First-principles data

- cubic cesium palladium hydride (Cs2PdH6) (Fm-3m, no. 225): DFT (PBEsol) bulk modulus K 13 GPa
- rhombohedral rubidium potassium silver antimonide (Rb3K2AgSb2) (R-3m, no. 166): PET-OMAD-S (machine-learned potential) bulk modulus K 15 GPa